DFT results

Crystal & Symmetry & Method & Cell volume per atom [Å³/atom] \\
\hline
Fe$_{9}$Al$_{7}$In$_{5}$ & P1 & PET-OMat-S (machine-learned potential) & 15.4 \\
NiO$_{2}$ & P6$_{3}$mc & optPBE-vdW & 10.3 \\